First-principles data

Compound	Symmetry	System	Functional	Remark	Result
bare Ru(0001)	-	gain peak (mostly the rock of CH3 bonded to N; the 2nd highest in wavenumber of 3 such) in the infrared difference spectrum (after less before, reacting groups only, field normal to the surface, 20 cm-1 line width) of the step Hf(NMe2)4 → Hf(NMe2)3* + NMe2*, 1.0 nm² cell	r2SCAN+rVV10	such values missed their lab check in r2SCAN+rVV10; the product may have lower forms	band position (harmonic approximation) 1200 cm^-1
V_O defect in the vicinity of the interface between HfO2 and the Ga-terminated (001) surface of GaAs	-	0.4 Å into the amorphous HfO2 from interface 2, the lower cation-terminated (001) face of GaAs against HfO2, at a site bonded to 2 Ga + 1 Hf	HSE06	one site in one model; one charge is only metastable; this method missed its lab check; includes rebonding	Franck–Condon (vertical) charge transition level, -1 → 0, above the GaAs valence band edge 1.08 eV; Franck-Condon relaxation energy in charge state 0 after the vertical transition from -1 0.70 eV; ΔQ (0/-1) 8.8 amu^½ Å
zinc-blende ZnS(110), with one H2S for each top Zn, a third of them split into SH and H	-	Cl atom (in Cl4Hf; bonded to Hf, and to Zn of the surface) of reacted HfCl4 (turned into Cl4H2HfS (with H2S from the slab, on S and Zn)), coverage 0.82 per nm²	r2SCAN ΔSCF on r2SCAN+rVV10 geometries	not checked against measurements; the surface is metastable, as it has a lower form; other products may be lower	chemical shift ΔEb of the chlorine 2p3/2 binding energy relative to chlorine bonded to hafnium in HfCl4 vapour -2.51 eV; initial-state contribution to the chlorine 2p3/2 chemical shift from chlorine bonded to hafnium in HfCl4 vapour -0.86 eV; final-state contribution to the Cl 2p3/2 core-level shift relative to Cl bonded to Hf in gas-phase HfCl4 -1.65 eV
zinc-blende ZnSe	F-43m	vacancy of Se next to a vacancy of Zn, charge 0	r2SCAN	such values missed their lab check, which had only other elements	Se 3d binding-energy shift from the defect-free crystal in the initial-state approximation (average of 3 atoms 2.9 Å from the defect center) -0.80 eV; Zn 2p binding-energy shift from the defect-free crystal in the initial-state approximation (average of 3 atoms 3.6 Å from the defect center) 0.60 eV; Zn 2p binding-energy shift from the defect-free crystal in the initial-state approximation (average of 6 atoms 4.1 Å from the defect center) -0.23 eV; Zn 2p binding-energy shift from the defect-free crystal in the initial-state approximation (average of 3 atoms 4.9 Å from the defect center) -0.34 eV; initial-state Se 3d BE shift vs. pristine bulk (one atom, 5.1 Å from defect center) 0.32 eV